gas-phase DEA reaction Te(CF3)Cl + e⁻ → Te(CF3) + Cl⁻ | r2SCAN-D4//ωB97X-D3(BJ) (remark: not checked against measurements) | thermodynamic threshold (T = 0 K): -0.99 eV
α-quartz SiO2, interstitial Pt atom, charge -1, spin 1/2, about C1 symmetry, nucleus: Si with 4 O at 1.66 to 1.86 Å and 1 Pt at 2.20 Å, 2.2 Å from the atom with the most spin | DD-PBE0 on HSE06 geometries (remark: this charge is never the stable one; the isotropic part lacks core polarization) | A_iso(²⁹Si): -109 MHz | axial spin-dipolar term b of the ²⁹Si A-tensor (A∥ = a_iso + 2b): -7.26 MHz
zinc-blende AlSb, interstitial Si atom | r2SCAN+rVV10 with HSE06 band edges (remark: a lower state may be missing; such peaks were too low in GaN) | PL peak position for radiative electron capture by the +2 charge state: 0.78 eV
dissociation of adsorbed SiHCl3 into SiHCl2* and Cl* on Si-terminated t-WSi2(112) (tetragonal) | harmonic transition-state theory on RPBE//rev-vdW-DF2 | log10(k_rev/s⁻¹) at 300 °C, per site at unit coverages: -5.2 | log10 of the fraction of gas-phase collisions with the surface that lead to reaction at 300 °C: -12.1
amorphous oxide with a metal composition of In:Ga:Zn = 3:2:1, O atom (bonded to 1 In, 1 Ga and 1 Zn; 3.66 Å from the defect) at interstitial H (charge +1; as a hydroxyl; nearest metals Ga at 2.4 Å, In at 2.6 Å, In at 2.9 Å, In at 2.9 Å and In at 3.1 Å) | r2SCAN (remark: such values missed their lab check; a learned potential made the glass; includes a lasting rearrangement of the glass) | C_Q(¹⁷O): 5.38 MHz | quadrupolar asymmetry parameter η_Q: 0.57
adsorbed H2 on Ru(0001) with preadsorbed CH2CHCHCH2 at 2.0 per nm², supercell area of 1.02 nm² | rev-vdW-DF2 (remark: this method missed its lab check on clean surfaces; an adsorbed state may be short-lived) | adsorption energy E_ads (negative = bound): -0.40 eV
unsupported (110) slab of rutile GeO2 (space group P42/mnm) containing 4 cation layers, 2×1 slab model with a 36 Å² cross section, 5 H2O added to each of its two faces | PBEsol on r2SCAN+rVV10 geometries (remark: the same calculation in r2SCAN+rVV10 missed its lab check) | surface energy σ (mean of both faces, relative to the crystal and free H2O at 0 K): -1.12 J m-2 | ΔE_ads per H2O vs. the bare slab (exothermic if negative): -0.948 eV
B-doped wurtzite AlN with B on 20.8% of cation sites, zero external stress, random alloy modelled by one Al38B10N48 SQS | PBEsol (remark: the same calculation in r2SCAN+rVV10 missed its lab check) | ε_∞ perpendicular to c: 4.72 | ε_zz^∞ (z ∥ c): 4.93
reaction TaCp(CO)* → Ta(CO)* + (Cp)* on Si-terminated TaSi2(10-12) | r2SCAN+rVV10//rev-vdW-DF2 (remark: the same calculation in rev-vdW-DF2 missed its lab check; the surface itself rearranges; the barrier may be too low, as DFT didn't follow the whole path; a much lower path may exist; DFT didn't follow the whole path) | forward activation barrier from the adsorbed reactant: 3.74 eV
single Mo interstitial in amorphous SiO2 containing one OH group for every six Si atoms, charge state q = +1, electron chemical potential at midgap, average over the cells' most stable sites | HSE06 on r2SCAN geometries (remark: not checked against measurements; the glass is a bond-switching model; the glass settled further in some cells) | E_sol (ref. free Mo atom): -2.83 eV
B1 MgO, Re substitutional on Mg | r2SCAN with HSE06 band edges | zero-phonon line for hole capture in charge state +1: 3.61 eV | relaxation energy for hole capture in charge state +1: 1.21 eV | mean phonon energy ħω for hole capture at q = +1: 78 meV | lower bound on the Huang–Rhys factor S for hole capture in charge state +1: 15.4 | classical barrier for nonradiative hole capture in charge state +1: 1.19 eV | full width at half maximum of the emission band at 300 K for hole capture at charge +1: 0.76 eV
reaction Co(acac)2(g) + 2 Al(CH3)2Cl(g) → CoAl(s) + 1/2 AlCl3(g) + 1/2 AlCl(g) + 7/2 C2H4(g) + 4 CO(g) + 3 CH4(g), acac: acetylacetonate | ωB97M-V with measured sublimation enthalpies and rev-vdW-DF2's formation energy of the solid (remark: this method missed its lab check) | reaction enthalpy at 298 K: 3.79 eV
a-In-Ga-O (cation ratio In:Ga = 1:1), H on metal at an O vacancy holding one H (charge +1) | LAK on r2SCAN geometries (remark: such values missed their lab check, which had only other elements; a learned potential made the glass; some sites include a lasting rearrangement of the glass) | ²H C_Q magnitude (mean of 12 sites): 0.069 MHz | min abs(C_Q) for ²H over 12 sites: 0.040 MHz | largest ²H NMR quadrupolar coupling magnitude C_Q in a set of 12 sites: 0.086 MHz | ²H C_Q magnitude std. dev. (1σ, 12 sites): 0.016 MHz | size of the quadrupole coupling C_Q of ²H (mean over the 3 sites where it's bonded to 2 In): 0.056 MHz | size of the quadrupole coupling C_Q of ²H (mean over the 7 sites where it's bonded to 1 In and 1 Ga): 0.076 MHz
a-Ga-Zn-O (cation ratio Ga:Zn = 1:2), Zn atom (bonded to 3 O; to 4 O without the defect; 2.80 Å from the defect) at an O vacancy holding two H (charge +2; as one H on metal and a hydroxyl; the missing O was bonded to 1 Ga and 3 Zn; nearest metals Ga at 1.9 Å, Zn at 1.9 Å, Zn at 2.1 Å, Zn at 2.8 Å and Zn at 3.3 Å) | LAK on r2SCAN geometries (remark: such values missed their lab check; a learned potential made the glass; the sign means little, as η is near 1) | ⁶⁷Zn NQCC (C_Q): 43.2 MHz
gaseous InF2(NH2), name: amidodifluoroindium | ωB97M-V without VV10//ωB97X-D3(BJ) (remark: not checked against measurements) | α_iso (static, electronic): 6.13 Å3
BN (space group F-43m, #216), perfect dislocation of pure screw character, b = 1/2⟨110⟩, line direction ⟨110⟩, lowest-energy core found, periodic dislocation dipole, core separation 13 Å | r2SCAN (remark: not checked against measurements) | most acute bond angle at the dislocation core: 99 deg | widest bond angle at the dislocation core: 122 deg | (ΔV/V_bulk)_min of the atomic Voronoi cells at the core: -1.1 % | max[(V_Voronoi − V_bulk)/V_bulk] over core atoms: 11.2 %